a-SiO2, 1.4 free OH per square nanometre, ligand transfer O* + GeF4 → O-GeF3* + F*, which hands F to a top Si atom (originally bonded to 4 O), 1.45 nm² surface cell
functional: rev-vdW-DF2//r²SCAN+rVV10
remark: not checked against measurements; one patch of a glass that a learned potential made; the site is in a strained three-membered ring; the surface is metastable, as it has a lower form
adsorption energy before reaction (negative if bound): -0.40 eV
reaction energy (from the separated reactants to the product): -1.73 eV

germanium (100) surface in the 2×1 reconstruction with one hydrogen atom at each end of every dimer, etch step (*Ge)2(*GeH)Ge• + CH3Cl(g) → (*Ge)2(*GeH)GeCl + CH3(g) (the dangling bond taking Cl from CH3Cl), 1.28 nm² surface cell
functional: HSE06-D3(BJ)//r²SCAN+rVV10 with a ωB97M-V cluster correction
remark: not checked against measurements
adsorption energy before reaction (negative if bound): -0.28 eV
reaction energy (from the separated reactants to the separated products): -0.01 eV
reaction energy (from the separated reactants to the adsorbed products, before desorption): -0.06 eV
desorption energy of the gaseous product: 0.05 eV